Computed values

Compound & Space group & Functional & Heat of formation [eV/atom] \\
\hline
TaCu$_3$ & No. 187 & PBEsol & 0.2 \\